Simulation summary

Task: estimate the r2SCAN on HSE06 geometries result for H_i–N_O in β-Ga2O3 (C2/m) (charge +1, spin 1/2, on the O site with 3 Ga at a mean 1.87 Å, about C1 symmetry, nucleus: Ga with 4 O at 1.81 to 1.88 Å, 3.4 Å from the atom with the most spin) (remark: this charge is never the stable one; the isotropic part lacks core polarization; in a test radical the isotropic part was over 25% off the all-electron value).
Answer: isotropic ⁶⁹Ga hyperfine coupling a -8.28 MHz and axial ⁶⁹Ga hyperfine coupling b (A∥ = a + 2b) 0.42 MHz

Task: estimate the r2SCAN+rVV10 result for an inhibitor layer of pivalic acid (bound by tBuCOOH → C5H9O* + O* + ½ H2) on clean Mo(110) (1.54 nm² supercell, coverage of 0.7 molecules/nm²) (remark: the first product reacted further).
Answer: mean length of the C-Mo bonds to the surface 2.28 Å, mean length of the O-Mo bonds to the surface 2.21 Å, mean Bader charge of a molecule's largest adsorbed fragment -1.20 e and change in the cell's dipole moment from the uninhibited surface (positive if its positive end points outward) 0.36 e Å

Q: What does scalar-relativistic r2SCAN give for an isolated pair of neutral B and Sc atoms (lowest electronic state found)?
A: The highest occupied orbital energy (0.35 Å apart) is -4.25 eV, the highest occupied orbital energy (0.4 Å apart) is -4.26 eV, the highest occupied orbital energy (0.45 Å apart) is -4.47 eV, the highest occupied orbital energy (0.5 Å apart) is -5.03 eV, the highest occupied orbital energy (0.6 Å apart) is -5.84 eV and the highest occupied orbital energy (0.7 Å apart) is -5.14 eV.

Q: What does LAK on r2SCAN geometries give for an O atom (bonded to 4 In at 2.05 to 2.28 Å) in non-crystalline In2O3 (sample 2, generated by quenching, no defect introduced) (remark: such values missed their lab check; a learned potential made the glass)?
A: The quadrupole coupling C_Q of ¹⁷O is -2.10 MHz.

Q: What does r2SCAN+rVV10 give for the reaction Si2H6(g) + H* → SiH3* + SiH4(g) (exchange with a surface group; the molecule's Si atom bonds to the surface group's H atom, and the rest of the molecule stays on the surface) at a surface P atom on 2×2-reconstructed InP(001) covered with adsorbed hydrogen (one H on each dimer, 1.39 nm² cell)?
A: The change in the cell's outward dipole (at the transition state, from the surface before the step) is -0.17 e Å, the Hirshfeld charge of the reacting P atom (at the transition state) is -0.08 e, the Hirshfeld charge of the reacting H atom (at the transition state) is -0.04 e and the change in the cell's outward dipole (after the step, with any gaseous product gone, from the surface before the step) is 0.05 e Å.

Q: What does PBE0-D3(BJ) give for gaseous YCl2(NHtBu)?
A: The dipole moment is 3.35 D, the HOMO energy is -7.04 eV, the calculated HOMO-LUMO gap is 4.91 eV, the zero-point energy is 365.1 kJ/mol, the standard entropy at 298 K is 461 J/(mol K) and the harmonic wavenumber of the strongest infrared band is 1252 cm-1.

Q: What does r2SCAN+rVV10 give for dicarbonyl(cyclopentadienyl)cobalt adsorbed on bare Ru(0001) (1.01 nm² cell)?
A: The molecular adsorption energy (negative if bound) is -3.85 eV.

Task: estimate the r2SCAN+rVV10 result for single Li atom on freestanding 1H-WS2 monolayer with one S vacancy in the top S layer (remark: this method missed its lab check; the path crosses beside the opening).
Answer: energy relative to the free atom (at the transition state for passing through) 2.94 eV, energy relative to bulk Li (at the transition state for passing through) 4.56 eV and energy relative to an adatom on the pristine sheet (at the transition state for passing through) 4.39 eV

Q: What does PBEsol on rescaled r2SCAN geometries give for an added nitrogen atom in amorphous Ta36Si14N50 (zero-point energy omitted, average of the model structures) (remark: not checked against measurements; a saddle's energy may be too low, if the glass itself settled; a cell of the glass isn't fully settled; exchange with the host's own atoms wasn't searched, and may be easier; for H in metallic glasses such barriers are mostly above the measured ones; a learned potential made the glass)?
A: The activation energy of permeation (per atom, from N2 gas) is 0.96 eV.

Q: What does rev-vdW-DF2 give for the reaction NiCp2* → Ni(cyclo[CCHCHCHCH])(Cp)* + H* on Si-terminated NiSi2(111) (remark: this method puts whole depositions too far uphill)?
A: The reaction energy (each species adsorbed separately) is -1.00 eV.

Q: What does scalar-relativistic PBE0 give for the Be–F pair (neutral atoms, isolated) (lowest state found, impact parameter b = 0, vs. Ecm) (remark: not checked against measurements)?
A: The distance of closest approach (at 1000 eV) is 0.1894 Å and the distance of closest approach (at 3000 eV) is 0.0984 Å.

Task: estimate the transition-state theory with Eckart tunneling on ωB97M-V//ωB97X-D3(BJ) result for the gas-phase reaction HfCl4 + cyclo[OSiH2OSiH2OSiH2OSiH2] → Hf(OSiH2OSiH2OSiH2OSiH2Cl)Cl3 (second reactant: a molecular model of a siloxane ring of four Si; surface modeled: silica) (remark: not checked against measurements; another of the model's groups binds in the highest saddle, which may lie too low).
Answer: log10 of the reaction probability per collision (100 °C, high-pressure limit) -9.9, log10 of the reaction probability per collision (200 °C, high-pressure limit) -9.1, log10 of the reaction probability per collision (300 °C, high-pressure limit) -8.5 and log10 of the reaction probability per collision (400 °C, high-pressure limit) -8.1

Task: estimate the RPBE//rev-vdW-DF2 result for the reaction Rh(C2H4)2(acac)(g) + 14 HCOOH(g) → Rh(s) + 23 CO(g) + 29/2 H2(g) + 7 H2O(g) (acac: acetylacetonate) (remark: this method missed its lab check, putting depositions too far uphill).
Answer: electronic reaction energy 21.35 eV, reaction free energy with each gas at 1 bar (200 °C) -2.66 eV, reaction free energy with each gas at 1 bar (300 °C) -6.78 eV and reaction free energy with each gas at 1 bar (400 °C) -10.91 eV

Q: What does ωB97X-D3(BJ) give for gaseous InH(NMe2)2⁺ (doublet, cation of: bis(dimethylamido)hydridoindium)?
A: The zero-point energy is 4.610 eV.

Q: What does r2SCAN+rVV10 give for a 5-atom Co cluster on bare TiN(111), ending in Ti (lowest form found, unreacted with the surface) (remark: this method missed its lab check; the slab's magnetism may be an artefact; the reference is hcp Co, though this method puts fcc lower)?
A: The energy per atom relative to the bulk metal is 0.35 eV.

Task: estimate the LAK on r2SCAN geometries result for an O atom (bonded to 1 In, 1 Ga and 2 Zn at 1.82 to 2.48 Å) in non-crystalline InGaZnO4 (sample 4, generated by quenching, no defect introduced) (remark: such values missed their lab check; a learned potential made the glass).
Answer: quadrupole coupling C_Q of ¹⁷O -2.10 MHz